We ran HSE06 (relaxed in HSE06) + transition-state theory with r2SCAN prefactors on vacant O site in amorphous In–Zn oxide (In:Zn = 5:1) (174-atom model no. 7) (remark: a learned potential made the glass; not checked against measurements; corrected for the glass's own relaxation) and found that its lg(D0 / cm² s⁻¹), charge state +2, Arrhenius fit over 100–400 °C is -1.4. When an O vacancy in amorphous In-Zn oxide (In:Zn = 1:3) (153-atom sample no. 2) is calculated with HSE06 (relaxed in HSE06) + transition-state theory with r2SCAN prefactors (remark: a learned potential made the glass; not checked against measurements), the lg(D0 / cm² s⁻¹), charge state +2, Arrhenius fit over 100–400 °C is -0.7.